elementary step CH2C(C)CH2* → CH2C(C)CH* + H* on the Al/Cu-terminated η2-CuAl(001) surface, with cell axes ordered b < c < a by r2SCAN+rVV10//rev-vdW-DF2 (remark: the same calculation in rev-vdW-DF2 missed its lab check) -> activation barrier relative to the adsorbed reactant 2.11 eV
reaction PtF6* → PtF5* + F* on Si-terminated PtSi(011) (axes b < a < c) precovered with 5.1 F per nm², periodic surface cell of 1.58 square nanometres by r2SCAN+rVV10//rev-vdW-DF2 (remark: the same calculation in rev-vdW-DF2 missed its lab check on clean surfaces' barriers; the surface itself rearranges; an adsorbed state may be short-lived; the barrier may be too high, as the path starts above the reactants' lowest state; the layer rearranges into a higher form than its reference, and a lower one may exist; a lower path, on which other bonds change too, may exist; further bonds break past the saddle) -> activation barrier relative to the adsorbed reactant 0.62 eV
reaction AlCl3* → AlCl2* + Cl* on Al/Sc-terminated Al3Sc(111) precovered with 2.5 (MeCp) per nm², periodic surface cell of 2.03 square nanometres by r2SCAN+rVV10//rev-vdW-DF2 (remark: the same calculation in rev-vdW-DF2 missed its lab check on clean surfaces' barriers; the surface itself rearranges; the layer rearranges into a higher form than its reference, and a lower one may exist; an adsorbed state may be short-lived; it may split as it lands; the saddle has no imaginary mode on a rigid slab; may include a further rebuilding of the surface) -> activation barrier relative to the adsorbed reactant 0.04 eV
cleavage of the ring–SiI2 bond in cyclo[C(CH3)(SiI2)CHCHCHCH]*, giving (MeCp)* and SiI2*, on the (021) face of ZrSi2 terminated by Si (axes c < a < b) by r2SCAN+rVV10//rev-vdW-DF2 (remark: the same calculation in rev-vdW-DF2 missed its lab check) -> activation barrier relative to the adsorbed reactant 0.42 eV
the reaction MoO2(acac)2* → MoO2(acac)* + acac* on Mo(110) precovered with 24.0 B per nm², 1.75 nm² cell, acac: acetylacetonate by optB88-vdW//rev-vdW-DF2 (remark: the same calculation in rev-vdW-DF2 missed its lab check on clean surfaces' barriers; a ligand has nearly left the adsorbed molecule; the search may have missed a lower arrangement of the layer; the saddle is mainly another motion than the bond's breaking) -> activation barrier relative to the adsorbed reactant 1.21 eV
reaction Ir(hfac)(CO)2* → Ir(hfac)(CO)* + CO* on Ir(211) precovered with 2.2 Si per nm², 1.82 nm² cell, hfac: hexafluoroacetylacetonate by rev-vdW-DF2 (remark: this method missed its lab check on clean surfaces' barriers) -> activation barrier relative to the adsorbed reactant 0.06 eV, apparent activation barrier, referenced to the gas-phase reactant -3.36 eV
reaction Co(tmeda)(C2H5)Cl* → Co(tmeda)Cl* + C2H5* on Co(0001), tmeda: tetramethylethylenediamine by r2SCAN+rVV10//rev-vdW-DF2 (remark: the same calculation in rev-vdW-DF2 missed its lab check; the path may rise further; the barrier may be far too high, as the path may not begin at the reactant's lowest pose; only an estimate, as no saddle converged) -> activation barrier relative to the adsorbed reactant 1.17 eV
CHCCO(ads) → CHC(ads) + CO(ads) on Rh(100) by r2SCAN+rVV10//rev-vdW-DF2 (remark: the same calculation in rev-vdW-DF2 missed its lab check) -> activation barrier relative to the adsorbed reactant 0.40 eV
the reaction (Cp)* → cyclo[CCHCHCHCH]* + H* on Co/Si-terminated CoSi(100) precovered with 15.4 Si per nm², 1.17 nm² cell by rev-vdW-DF2 (remark: this method missed its lab check on clean surfaces' barriers; the surface itself rearranges; the layer rearranges into a higher form than its reference, and a lower one may exist) -> activation barrier relative to the adsorbed reactant 1.73 eV, reverse barrier height, Eb,rev, from products at infinite separation on the surface 1.55 eV, ETS(covered) − ETS(clean), both relative to the gas phase 0.31 eV
splitting of Hf(NH2)Br* into HfBr* + NH2* on the mixed hafnium/nitrogen-terminated HfN(100) surface by RPBE//rev-vdW-DF2 -> activation barrier relative to the adsorbed reactant 1.57 eV
the reaction AlCl3* → AlCl2* + Cl* on Al/Co-terminated CoAl(110) precovered with 6.6 Cl per nm², 0.91 nm² cell by optB88-vdW//rev-vdW-DF2 (remark: the same calculation in rev-vdW-DF2 missed its lab check on clean surfaces' barriers; the layer rearranges into a higher form than its reference, and a lower one may exist; an adsorbed state may be short-lived; the saddle has no imaginary mode on a rigid slab) -> activation barrier relative to the adsorbed reactant 0.68 eV
the reaction Al(C2H5)3* → Al(C2H5)2* + C2H5* on Al-terminated Al3Ti(110) precovered with 17.1 Al per nm², 1.4 nm² cell by rev-vdW-DF2 (remark: this method missed its lab check on clean surfaces' barriers; the surface itself rearranges) -> activation barrier relative to the adsorbed reactant 0.17 eV, apparent activation barrier, referenced to the gas-phase reactant -0.78 eV
the reaction Ta(CH3)3Cl2* → Ta(CH3)2Cl2* + CH3* on Al-terminated Al3Ta(110) precovered with 5.0 C2H5 per nm², 1.4 nm² cell by r2SCAN+rVV10//rev-vdW-DF2 (remark: the same calculation in rev-vdW-DF2 missed its lab check on clean surfaces' barriers; the barrier may be too high, as the path starts above the reactants' lowest state; a lower path may have been missed; DFT didn't follow the whole path) -> activation barrier relative to the adsorbed reactant 1.51 eV, apparent activation barrier, referenced to the gas-phase reactant 1.04 eV
the reaction WOCl4* → WCl4* + O* on Si-terminated tetragonal WSi2(112) precovered with 14.5 Si per nm², 1.24 nm² cell by optB88-vdW//rev-vdW-DF2 (remark: the same calculation in rev-vdW-DF2 missed its lab check on clean surfaces' barriers; the surface itself rearranges; the layer rearranges into a lower form than its reference; the barrier may be too high, as the path starts above the reactants' lowest state; the saddle has no imaginary mode on a rigid slab; the search may have missed a lower arrangement of the layer; further bonds break past the saddle) -> activation barrier relative to the adsorbed reactant 0.59 eV
reaction SiCl4* → SiCl3* + Cl* on Si-terminated Mo3Si(110) precovered with 4.4 Cl per nm², periodic surface cell of 1.35 square nanometres by RPBE//rev-vdW-DF2 (remark: DFT didn't follow the whole path; the reactant is unbound in this method, so this means little) -> activation barrier relative to the adsorbed reactant 0.58 eV
the reaction COH* → CO* + H* on Pt(111) by r2SCAN+rVV10//rev-vdW-DF2 (remark: the same calculation in rev-vdW-DF2 missed its lab check) -> activation barrier relative to the adsorbed reactant 1.00 eV
reaction HCN* → CH* + N* on Si-terminated NbSi2(10-12) precovered with 2.0 N per nm², periodic surface cell of 1.53 square nanometres by rev-vdW-DF2 (remark: this method missed its lab check on clean surfaces' barriers; the surface itself rearranges; the search may have missed a lower arrangement of the layer) -> activation barrier relative to the adsorbed reactant 1.02 eV, reverse barrier height, Eb,rev, from products at infinite separation on the surface 1.72 eV, ETS(covered) − ETS(clean), both relative to the gas phase 0.16 eV
reaction Ti(N(CH3)2)3(Cp)* → Ti(cyclo[CCHCHCHCH])(N(CH3)2)3* + H* on Si-terminated C54-TiSi2(111) by optB88-vdW//rev-vdW-DF2 (remark: the same calculation in rev-vdW-DF2 missed its lab check) -> activation barrier relative to the adsorbed reactant 1.17 eV, apparent activation barrier, referenced to the gas-phase reactant -0.21 eV
Al(CH3)2ClF(ads) → Al(CH3)2F(ads) + Cl(ads) on RuAl(110) with mixed Al/Ru termination by RPBE//rev-vdW-DF2 (remark: an adsorbate has partly split) -> activation barrier relative to the adsorbed reactant 0.00 eV
the reaction HI* → H* + I* on Ru(0001) precovered with 1.3 PhEt per nm², 1.59 nm² cell, PhEt: ethylbenzene by optB88-vdW//rev-vdW-DF2 (remark: the same calculation in rev-vdW-DF2 missed its lab check on clean surfaces' barriers) -> activation barrier relative to the adsorbed reactant 0.19 eV, reverse barrier height, Eb,rev, from products at infinite separation on the surface 2.36 eV
reaction Ni(acac)2* → Ni(acac)* + acac* on Al/Ni-terminated NiAl(110) precovered with 7.3 CH3 per nm², 1.64 nm² cell, acac: acetylacetonate by RPBE//rev-vdW-DF2 (remark: the layer rearranges into a higher form than its reference, and a lower one may exist; getting through the layer probably has a higher barrier; DFT didn't follow the whole path; the reactant is unbound in this method, so this means little) -> activation barrier relative to the adsorbed reactant 1.75 eV
reaction cyclo[CCHCHCHCH]* → CHCHCHCHC* on Si-terminated hexagonal MoSi2(10-11) by RPBE//rev-vdW-DF2 -> activation barrier relative to the adsorbed reactant 1.33 eV
reaction Al(CH3CH(CH2)CH3)2(hfac)* → Al(CH3CH(CH2)CH3)2* + hfac* on Al/Cu-terminated θ-CuAl2(101), hfac: hexafluoroacetylacetonate by r2SCAN+rVV10//rev-vdW-DF2 (remark: the same calculation in rev-vdW-DF2 missed its lab check; the surface itself rearranges; DFT didn't follow the whole path) -> activation barrier relative to the adsorbed reactant 1.17 eV, apparent activation barrier, referenced to the gas-phase reactant -0.95 eV
conversion of Ta(CH3O)4(NH)* to Ta(CH3OH)(CH3O)3N* on N-terminated ε-TaN(10-11) by r2SCAN+rVV10//rev-vdW-DF2 (remark: the same calculation in rev-vdW-DF2 missed its lab check) -> activation barrier relative to the adsorbed reactant 1.29 eV